Simulation summary

LuVO4 (C2/m) by HSE06 hybrid DFT => total (electronic + ionic) dielectric constant 10.8
Ag1 Au1 O4 Sc2 (P3̄m1) by r2SCAN meta-GGA => total (electronic + ionic) dielectric constant 12.9
Ag1 N2 Ta1 (I4̄2d) by r2SCAN meta-GGA => total (electronic + ionic) dielectric constant 13.1
IrSi7O16 (C2) by r2SCAN, with HSE06's ε∞ => total (electronic + ionic) dielectric constant 4.4
moganite (silica) by r2SCAN meta-GGA => total (electronic + ionic) dielectric constant 4.4; vs measured: SiO2 (amorphous, vitreous silica): static permittivity = 3.8 (293 K)
LaLuO3 (Pnma) by HSE06 hybrid DFT => total (electronic + ionic) dielectric constant 32.2; vs measured: static permittivity = 22 (perovskite, single crystal)
Sn₃O₄ (tritin tetroxide) (P2₁/c) by r2SCAN+rVV10 => total (electronic + ionic) dielectric constant 11.2
Gd4Ga2O9 (P21/c) by r2SCAN, with HSE06's ε∞ => total (electronic + ionic) dielectric constant 14.8
Ge1 Hf3 O8 (I4̄2m) by HSE06 hybrid DFT => total (electronic + ionic) dielectric constant 21.7
Sc2(CN2)3 (R-3c) by r2SCAN meta-GGA => total (electronic + ionic) dielectric constant 11.2
Sc2SiO5 (C2/c) by HSE06 hybrid DFT => total (electronic + ionic) dielectric constant 10.2
wolframite nickel tungstate by r2SCAN+U, with HSE06's ε∞ => total (electronic + ionic) dielectric constant 14.6; vs measured: static permittivity = 19.7 (298 K, eps33, at 5-500 kHz)
Bi1 O4 Sm1 (C2/c) by r2SCAN meta-GGA => total (electronic + ionic) dielectric constant 17.7
Ag2 Ge1 S3 (Cmc2₁) by r2SCAN meta-GGA => total (electronic + ionic) dielectric constant 10.3
O9 Sc2 Sn3 (P6₃/mcm) by r2SCAN meta-GGA => total (electronic + ionic) dielectric constant 11.9